According to LDA, the (001) face of rock-salt zirconium(III) nitride (11.4 Å film) (remark: doubtful: it includes the strain energy of another functional's geometry) has a surface energy γ of 1.82 J m⁻². At the PBEsol level, the (001) surface of zabuyelite (Li2CO3) (C2/c) (8.7 Å film) (remark: doubtful: it includes the strain energy of another functional's geometry) shows a surface energy γ of 0.31 J m⁻².